DFT results

With rev-vdW-DF2, we obtain for NO on Me-amd-precovered Ru(0001) (3.1 Me-amd/nm²) (1.59 nm² cell, Me-amd: N,N'-dimethylacetamidinate) (remark: the layer rearranges into a higher form than its reference, and a lower one may exist) a q_ads (Bader) of -0.84 e, a Δφ on adsorption of -0.05 eV and a highest harmonic vibrational frequency of the adsorbate of 1267 cm^-1. With r2SCAN, we obtain for a C–H defect pair (C(As)–H(i)) in CuAu-I ordered InGaAs2 (In and Ga in alternate (001) planes (the real alloy is mostly random), charge 0, Cs symmetry, atom: the defect's C, with 1 H, 1 Ga and 2 In as neighbours) (remark: the structure may be metastable in r2SCAN) an ωE (stiffest axis, all other atoms clamped) of 861 cm^-1, an Einstein-oscillator wavenumber ν̃_E for one atom vibrating along its second-stiffest axis in an otherwise rigid lattice of 591 cm^-1 and an Einstein wavenumber along the softest principal axis (all other atoms fixed) of 553 cm^-1. Calculations on O2 adsorbed on bare tetragonal SrTiO3(001), TiO2-ended (coverage 0.83 per nm², intact) with r2SCAN+rVV10 (remark: not checked against measurements; the real surface's reconstruction is left out) yield a ΔE_ads (negative means binding) of -0.25 eV. Calculations on the bimolecular gas-phase exchange WH3Cl2 + AlH3 → WH4Cl + AlH2Cl with ωB97X-D3(BJ) yield a transition-state entropy at 298 K and 1 bar (relative to the separated reactants, doublet path, step 1 of 2) of -163.5 J/(mol K) and a zero-point contribution to the transition-state enthalpy (relative to the separated reactants, doublet path, step 1 of 2) of 15.9 kJ/mol.